First-principles data

According to HSE06 on r2SCAN geometries, an In atom (bonded to 5 O at 2.08 to 2.25 Å) in amorphous In-Ga-Zn oxide (In:Ga:Zn = 4:2:3) (defect-free, quenched sample 5) (remark: such values missed their lab check, which had only other elements; a learned potential made the glass) has a nuclear quadrupole interaction constant C_Q(¹¹⁵In) of 353 MHz.

According to LAK on r2SCAN geometries, an In atom (bonded to 4 O; 3.03 Å from the defect) at interstitial H (charge -1; as H on metal; nearest metals In at 1.7 Å, In at 2.0 Å, In at 3.0 Å, In at 3.1 Å and In at 3.1 Å) in amorphous In2O3 (remark: such values missed their lab check, which had only other elements; a learned potential made the glass; usually not the lowest form at this charge; includes a lasting rearrangement of the glass) has a nuclear quadrupole interaction constant C_Q(¹¹⁵In) of -159 MHz.

According to r²SCAN, an In atom (bonded to 5 O; to 6 O without the defect; 2.54 Å from the defect) at an O vacancy (charge 0; the missing O was bonded to 3 In; nearest metals In at 1.8 Å, In at 1.9 Å, In at 2.5 Å, In at 3.2 Å and Zn at 3.5 Å) in amorphous In-Ga-Zn-O (In:Ga:Zn = 2:1:2) (remark: such values missed their lab check, which had only other elements; a learned potential made the glass) has a nuclear quadrupole interaction constant C_Q(¹¹⁵In) of -316 MHz and an asymmetry parameter of the nuclear quadrupole interaction of 0.60.

According to LAK on r2SCAN geometries, an In atom (neighbours O at 2.14, 2.16, 2.17, 2.26 and 2.29 Å; H at 1.88 Å; nearest metal Zn at 3.18 Å; 1.88 Å from the defect) at an O vacancy holding two H (charge 0; as two H on metals; the missing O was bonded to 2 In and 1 Ga; nearest metals Ga at 1.8 Å, In at 2.1 Å, In at 2.4 Å, Ga at 3.4 Å and Zn at 3.5 Å) in amorphous In-Ga-Zn-O (In:Ga:Zn = 3:1:2) (remark: such values missed their lab check, which had only other elements; a learned potential made the glass) has a nuclear quadrupole interaction constant C_Q(¹¹⁵In) of 162 MHz and an asymmetry parameter of the nuclear quadrupole interaction of 0.65.

At the HSE06 on r2SCAN geometries level, an In atom (neighbours O at 2.10, 2.12, 2.14 and 2.23 Å; H at 1.81 Å; nearest metal Ga at 3.16 Å; 1.81 Å from the defect) at interstitial H (charge -1; as H on metal; nearest metals In at 1.8 Å, In at 2.1 Å, Zn at 2.9 Å, In at 3.4 Å and In at 3.5 Å) in low-density a-InGaZnO$_4$ (ρ = 5.53 g/cm³) (remark: such values missed their lab check, which had only other elements; a learned potential made the glass; usually not the lowest form at this charge) shows a nuclear quadrupole interaction constant C_Q(¹¹⁵In) of -113 MHz and an asymmetry parameter of the nuclear quadrupole interaction of 0.46.

At the r²SCAN level, an In atom (neighbours O at 2.01, 2.09, 2.09, 2.41 and 2.41 Å; nearest metal In at 3.14 Å; 2.48 Å from the defect) at an O vacancy (charge +2; the missing O was bonded to 2 In, 1 Ga and 1 Zn; nearest metals Zn at 1.9 Å, In at 2.3 Å, In at 2.5 Å, Ga at 2.5 Å and Ga at 3.6 Å) in amorphous In-Ga-Zn-O (In:Ga:Zn = 10:1:1) (remark: such values missed their lab check, which had only other elements; a learned potential made the glass) shows a nuclear quadrupole interaction constant C_Q(¹¹⁵In) of -385 MHz and an asymmetry parameter of the nuclear quadrupole interaction of 0.61.

At the LAK on r2SCAN geometries level, an In atom (bonded to 6 O; 3.86 Å from the defect) at interstitial H (charge -1; as H on metal; nearest metals In at 1.8 Å, Zn at 1.9 Å, In at 2.7 Å, Zn at 2.8 Å and Zn at 3.6 Å) in amorphous In-Ga-Zn-O (In:Ga:Zn = 5:1:3) (remark: such values missed their lab check, which had only other elements; a learned potential made the glass; usually not the lowest form at this charge; the sign means little, as η is near 1) shows a nuclear quadrupole interaction constant C_Q(¹¹⁵In) of 179 MHz.

At the LAK on r2SCAN geometries level, an In atom (bonded to 6 O; 3.77 Å from the defect) at interstitial H (charge -1; as H on metal; nearest metals Zn at 1.6 Å, Zn at 1.7 Å, Zn at 2.9 Å, Ga at 3.2 Å and In at 3.5 Å) in amorphous In-Ga-Zn oxide (In:Ga:Zn = 1:1:4) (remark: such values missed their lab check, which had only other elements; a learned potential made the glass; usually not the lowest form at this charge; includes a lasting rearrangement of the glass; the sign means little, as η is near 1) shows a nuclear quadrupole interaction constant C_Q(¹¹⁵In) of 152 MHz.

According to r²SCAN, an In atom (bonded to 5 O and 1 H; to 5 O without the defect; 2.08 Å from the defect) at interstitial H (charge -1; as H on metal; nearest metals Ga at 1.8 Å, In at 2.1 Å, Zn at 2.6 Å, Zn at 2.7 Å and In at 3.0 Å) in amorphous In-Ga-Zn-O (In:Ga:Zn = 2:1:1) (remark: such values missed their lab check, which had only other elements; a learned potential made the glass; usually not the lowest form at this charge) has a nuclear quadrupole interaction constant C_Q(¹¹⁵In) of -173 MHz and an asymmetry parameter of the nuclear quadrupole interaction of 0.56.

At the LAK on r2SCAN geometries level, an In atom (bonded to 5 O; to 6 O without the defect; 2.30 Å from the defect) at an O vacancy (charge +2; the missing O was bonded to 4 In; nearest metals In at 2.3 Å, In at 2.3 Å, In at 2.5 Å, In at 3.0 Å and In at 3.2 Å) in amorphous InGaO_x (In/Ga = 3/1) (remark: such values missed their lab check, which had only other elements; a learned potential made the glass; includes a lasting rearrangement of the glass) shows a nuclear quadrupole interaction constant C_Q(¹¹⁵In) of -105 MHz.

At the HSE06 on r2SCAN geometries level, an In atom (bonded to 6 O; 3.80 Å from the defect) at an O vacancy (charge +2; the missing O was bonded to 1 In, 2 Ga and 1 Zn; nearest metals Ga at 2.4 Å, Zn at 2.5 Å, In at 2.5 Å, Ga at 2.8 Å and Ga at 3.6 Å) in amorphous In-Ga-Zn oxide (In:Ga:Zn = 1:2:1) (remark: such values missed their lab check, which had only other elements; a learned potential made the glass) shows a nuclear quadrupole interaction constant C_Q(¹¹⁵In) of -92 MHz.

At the r2SCAN with semicore states level, an In atom (bonded to 5 O at 2.05 to 2.46 Å) in amorphous In-Ga-Zn-O (In:Ga:Zn = 4:1:1) (quenched sample no. 2, free of defects) (remark: such values missed their lab check, which had only other elements; a learned potential made the glass) shows a nuclear quadrupole interaction constant C_Q(¹¹⁵In) of 246 MHz.

At the HSE06 on r2SCAN geometries level, an In atom (bonded to 6 O at 2.07 to 2.28 Å) in amorphous In-Ga-Zn-O (In:Ga:Zn = 3:1:1) (quenched sample no. 2, free of defects) (remark: such values missed their lab check, which had only other elements; a learned potential made the glass) shows a nuclear quadrupole interaction constant C_Q(¹¹⁵In) of -218 MHz.

According to HSE06 on r2SCAN geometries, an In atom (with a share of the trapped electrons; neighbours O at 2.20, 2.21, 2.27, 2.30 and 2.32 Å; nearest metal Zn at 2.91 Å; 2.67 Å from the defect) at interstitial H (charge -1; as a hydroxyl; nearest metals Zn at 2.3 Å, Zn at 2.5 Å, In at 2.7 Å, In at 2.9 Å and In at 2.9 Å) in amorphous InZnO_x (In/Zn = 2/1) (remark: such values missed their lab check, which had only other elements; a learned potential made the glass; it may ionize in a larger cell; metals trap two of the electrons, and in HSE06 such forms are almost never as stable as charge +1; includes a lasting rearrangement of the glass) has a nuclear quadrupole interaction constant C_Q(¹¹⁵In) of 158 MHz and an asymmetry parameter of the nuclear quadrupole interaction of 0.52.

At the LAK on r2SCAN geometries level, an In atom (bonded to 5 O and 1 H; to 6 O without the defect; 1.89 Å from the defect) at an O vacancy holding two H (charge 0; as two H on metals; the missing O was bonded to 2 In and 1 Ga; nearest metals Ga at 1.8 Å, In at 2.1 Å, Zn at 3.0 Å, In at 3.2 Å and Zn at 3.4 Å) in amorphous In-Ga-Zn-O (In:Ga:Zn = 5:1:6) (remark: such values missed their lab check, which had only other elements; a learned potential made the glass; includes a lasting rearrangement of the glass) shows a nuclear quadrupole interaction constant C_Q(¹¹⁵In) of 141 MHz.

At the r²SCAN level, an In atom (bonded to 5 O and 1 H; to 6 O without the defect; 1.85 Å from the defect) at an O vacancy holding two H (charge +2; as one H on metal and a hydroxyl; the missing O was bonded to 3 In and 1 Zn; nearest metals Zn at 2.1 Å, In at 2.1 Å, In at 2.2 Å, In at 2.7 Å and Zn at 2.8 Å) in amorphous In-Zn oxide (In:Zn = 1:3) (remark: such values missed their lab check, which had only other elements; a learned potential made the glass) shows a nuclear quadrupole interaction constant C_Q(¹¹⁵In) of -232 MHz and an asymmetry parameter of the nuclear quadrupole interaction of 0.28.

At the LAK on r2SCAN geometries level, an In atom (bonded to 5 O; to 6 O without the defect; 2.42 Å from the defect) at an O vacancy holding one H (charge +1; as H on metal; the missing O was bonded to 2 In and 2 Zn; nearest metals Zn at 2.0 Å, Zn at 2.1 Å, In at 2.1 Å, In at 2.4 Å and Zn at 3.4 Å) in amorphous InZnO_x (In/Zn = 1/2) (remark: such values missed their lab check, which had only other elements; a learned potential made the glass) shows a nuclear quadrupole interaction constant C_Q(¹¹⁵In) of -257 MHz.

At the r²SCAN level, an In atom (bonded to 5 O and 1 H; to 6 O without the defect; 1.96 Å from the defect) at an O vacancy holding one H (charge +1; as H on metal; the missing O was bonded to 3 In and 1 Ga; nearest metals Ga at 1.9 Å, In at 2.2 Å, In at 2.5 Å, In at 2.8 Å and In at 3.2 Å) in amorphous InGaO_x (In/Ga = 1/1) (remark: such values missed their lab check, which had only other elements; a learned potential made the glass) shows a nuclear quadrupole interaction constant C_Q(¹¹⁵In) of -285 MHz and an asymmetry parameter of the nuclear quadrupole interaction of 0.34.

At the LAK on r2SCAN geometries level, an In atom (with a share of the trapped electrons; neighbours O at 2.11, 2.24, 2.30 and 2.32 Å; nearest metal Zn at 2.89 Å; 1.76 Å from the defect) at an O vacancy (charge 0; the missing O was bonded to 1 In, 1 Ga and 1 Zn; nearest metals Ga at 1.7 Å, In at 1.8 Å, Zn at 2.5 Å, Zn at 3.3 Å and Zn at 3.5 Å) in amorphous In-Ga-Zn oxide (In:Ga:Zn = 1:3:6) (remark: such values missed their lab check, which had only other elements; a learned potential made the glass) shows a nuclear quadrupole interaction constant C_Q(¹¹⁵In) of -239 MHz and an asymmetry parameter of the nuclear quadrupole interaction of 0.23.

At the HSE06 on r2SCAN geometries level, an In atom (bonded to 6 O; 2.44 Å from the defect) at an O vacancy (charge +2; the missing O was bonded to 2 In and 2 Zn; nearest metals Zn at 2.0 Å, In at 2.4 Å, In at 2.4 Å, Zn at 3.0 Å and Ga at 3.4 Å) in amorphous In-Ga-Zn-O (In:Ga:Zn = 1:1:2) (remark: such values missed their lab check, which had only other elements; a learned potential made the glass; includes a lasting rearrangement of the glass) shows a nuclear quadrupole interaction constant C_Q(¹¹⁵In) of -275 MHz.

According to HSE06 on r2SCAN geometries, an In atom (bonded to 6 O; 3.58 Å from the defect) at interstitial H (charge -1; as H on metal; nearest metals In at 1.8 Å, Zn at 2.3 Å, Zn at 2.6 Å, Zn at 2.7 Å and In at 3.2 Å) in amorphous InZnO_x (In/Zn = 1/1) (remark: such values missed their lab check, which had only other elements; a learned potential made the glass; usually not the lowest form at this charge) has a nuclear quadrupole interaction constant C_Q(¹¹⁵In) of 126 MHz.

At the HSE06 on r2SCAN geometries level, an In atom (bonded to 6 O; 3.77 Å from the defect) at an O vacancy (charge 0; the missing O was bonded to 2 In and 2 Ga; nearest metals In at 1.9 Å, Ga at 2.2 Å, In at 2.3 Å, Ga at 2.4 Å and In at 2.9 Å) in amorphous In-Ga-Zn oxide (In:Ga:Zn = 3:2:1) (remark: such values missed their lab check, which had only other elements; a learned potential made the glass) shows a nuclear quadrupole interaction constant C_Q(¹¹⁵In) of 263 MHz.

At the HSE06 on r2SCAN geometries level, an In atom (bonded to 6 O at 2.08 to 2.31 Å) in amorphous InZnO_x (In/Zn = 5/1) (quenched sample no. 2, free of defects) (remark: such values missed their lab check, which had only other elements; a learned potential made the glass) shows a nuclear quadrupole interaction constant C_Q(¹¹⁵In) of -302 MHz.

At the HSE06 on r2SCAN geometries level, an In atom (with a share of the trapped electrons; neighbours O at 2.08, 2.16, 2.35 and 2.42 Å; nearest metal Ga at 2.67 Å; 1.68 Å from the defect) at an O vacancy (charge 0; the missing O was bonded to 1 In and 1 Ga; nearest metals Ga at 1.6 Å, In at 1.7 Å, Ga at 2.8 Å, Zn at 3.0 Å and Ga at 3.7 Å) in amorphous In-Ga-Zn oxide (In:Ga:Zn = 1:4:1) (remark: such values missed their lab check, which had only other elements; a learned potential made the glass) shows a nuclear quadrupole interaction constant C_Q(¹¹⁵In) of -392 MHz and an asymmetry parameter of the nuclear quadrupole interaction of 0.62.

According to HSE06 on r2SCAN geometries, an In atom (bonded to 6 O; 3.96 Å from the defect) at interstitial H (charge -1; as H on metal; nearest metals Ga at 1.8 Å, In at 1.9 Å, In at 2.7 Å, Ga at 2.9 Å and Ga at 3.4 Å) in amorphous InGaO_x (In/Ga = 1/2) (remark: such values missed their lab check, which had only other elements; a learned potential made the glass; usually not the lowest form at this charge; the sign means little, as η is near 1) has a nuclear quadrupole interaction constant C_Q(¹¹⁵In) of 200 MHz.

According to HSE06 on r2SCAN geometries, an In atom (bonded to 5 O at 2.09 to 2.30 Å) in amorphous In-Ga-Zn oxide (In:Ga:Zn = 1:3:2) (defect-free, quenched sample 3) (remark: such values missed their lab check, which had only other elements; a learned potential made the glass; the sign means little, as η is near 1) has a nuclear quadrupole interaction constant C_Q(¹¹⁵In) of 195 MHz.